First-principles data

Q: What does MACE-MPA-0 (machine-learned potential) give for a neutral vacancy on the indium sublattice (V_In) in InSn2Se4 (No. 122) (28-atom cell, μ_i = μ_i(pure element))?
A: The E_form is 2.19 eV.

Q: What does PET-OMAD-S (machine-learned potential) give for a neutral phosphorus-on-gallium antisite (P_Ga) (site 2 of 4) in Ga4NP3 (No. 156) (32-atom cell, μ_i = μ_i(pure element))?
A: The E_form is 0.95 eV.

Task: estimate the DFT (r2SCAN) result for a neutral copper-on-magnesium antisite (Cu_Mg) (13-fold site) in Mg4IrCu (No. 123) (24-atom cell, μ_i = μ_i(pure element)).
Answer: E_form 0.91 eV

Q: What does DFT (r2SCAN) give for a neutral vacancy on the arsenic sublattice (V_As) (site 5 of 7) in In6Ga2As7Sb (No. 8) (48-atom cell, μ_i = μ_i(pure element)) (remark: doubtful)?
A: The E_form is 2.76 eV.

Task: estimate the r2SCAN+D4 result for a neutral vacancy on the fluorine sublattice (V_F) (2-fold site) in CsSrF3 (No. 127) (30-atom cell, μ_i = μ_i(pure element)) (remark: doubtful: it includes the strain energy of another functional's geometry).
Answer: E_form 6.58 eV

Task: estimate the GAM result for a neutral Cu vacancy in Ta2CuAl5 (P4/mmm) (32-atom cell, from the pure elements).
Answer: E_form 2.75 eV

Q: What does DFT (LDA) give for the neutral copper interstitial (Cu_i) in K4CdBr6 (No. 167) (44-atom cell, μ_i = μ_i(pure element)) (remark: doubtful: it includes the strain energy of another functional's geometry)?
A: The E_form is 2.86 eV.

Task: estimate the BLYP result for a neutral vacancy on the indium sublattice (V_In) (site 3 of 3) in Sc2RhIn8 (No. 123) (33-atom cell, μ_i = μ_i(pure element)) (remark: doubtful: it includes the strain energy of another functional's geometry).
Answer: E_form -0.04 eV

Q: What does MACE-MPA-0 (machine-learned potential) give for a neutral cobalt-on-silicon antisite (Co_Si) in TiCoSi (No. 129) (24-atom cell, μ_i = μ_i(pure element))?
A: The E_form is 2.26 eV.

Task: estimate the r2SCAN+rVV10 result for a neutral vacancy on the manganese sublattice (V_Mn) (site 1 of 2) in ZnMn2SnO6 (No. 146) (40-atom cell, μ_i = μ_i(pure element)).
Answer: E_form 4.06 eV

Q: What does DFT (r2SCAN) give for a neutral vacancy on the zirconium sublattice (V_Zr) in Zr2Ti2CrN5 (No. 139) (50-atom cell, μ_i = μ_i(pure element))?
A: The E_form is 3.40 eV.

Q: What does MS1 give for a neutral vacancy on the iridium sublattice (V_Ir) in Fr4IrO4 (No. 12) (36-atom cell, μ_i = μ_i(pure element)) (remark: not the ground state; doubtful: it includes the strain energy of another functional's geometry)?
A: The E_form is 4.98 eV.

Q: What does DFT-PBEsol give for a neutral vacancy on the platinum sublattice (V_Pt) in LaRh2PtB (No. 123) (30-atom cell, μ_i = μ_i(pure element))?
A: The E_form is 1.20 eV.

Q: What does DFT (LDA) give for a neutral zinc-on-titanium antisite (Zn_Ti) in ZnTiF6 (No. 225) (32-atom cell, μ_i = μ_i(pure element)) (remark: doubtful: a reported test of magnetic order or of stability may not show what is said of it)?
A: The E_form is 12.13 eV.

Task: estimate the r2SCAN+rVV10 result for a neutral S-on-As antisite in NiAsS (P213) (24-atom cell, from the pure elements).
Answer: E_form 0.20 eV

Task: estimate the MS-B86bl result for neutral interstitial platinum (Pt_i) in TiSn2PtS8 (No. 10) (24-atom cell, μ_i = μ_i(pure element)) (remark: doubtful: it includes the strain energy of another functional's geometry).
Answer: E_form 1.05 eV

Q: What does hybrid DFT (HSE06) give for a neutral vacancy on the palladium sublattice (V_Pd) (site 2 of 4) in Pd9Cu2Bi (No. 123) (24-atom cell, μ_i = μ_i(pure element)) (remark: doubtful: it includes the strain energy of another functional's geometry)?
A: The E_form is 1.13 eV.

Q: What does MS-B86bl give for a neutral zinc-on-tellurium antisite (Zn_Te) in Zn4Se3Te (No. 38) (32-atom cell, μ_i = μ_i(pure element)) (remark: doubtful: it includes the strain energy of another functional's geometry)?
A: The E_form is 3.76 eV.

Task: estimate the DFT (r2SCAN) result for a neutral Ni vacancy (site 1 of 5) in MnNi14As (P4/mmm) (32-atom cell, from the pure elements).
Answer: E_form 1.46 eV

Q: What does DFT (r2SCAN) give for a neutral vacancy on the yttrium sublattice (V_Y) (7-fold site) in Y2MnS4 (No. 36) (28-atom cell, μ_i = μ_i(pure element)) (remark: not the ground state)?
A: The E_form is 7.67 eV.

Q: What does DFT (r2SCAN) give for a neutral vacancy on the silicon sublattice (V_Si) (site 3 of 4) in Ge3Si (No. 6) (64-atom supercell, Si-rich conditions) (remark: doubtful)?
A: The E_form is 2.63 eV.

Task: estimate the PET-OMat-S (machine-learned potential) result for a neutral vacancy on the zinc sublattice (V_Zn) in Pd6CuZn2 (No. 69) (27-atom cell, μ_i = μ_i(pure element)).
Answer: E_form 2.42 eV

Task: estimate the hybrid DFT (HSE06) result for a neutral Se-on-B antisite in K2B2Se7 (P-1) (44-atom cell, from the pure elements) (remark: doubtful: it includes the strain energy of another functional's geometry).
Answer: E_form 2.73 eV

Task: estimate the SevenNet-l3i5 (machine-learned potential) result for a neutral vacancy on the yttrium sublattice (V_Y) (14-fold site) in Y4Co4Ga (No. 12) (27-atom cell, μ_i = μ_i(pure element)).
Answer: E_form 2.43 eV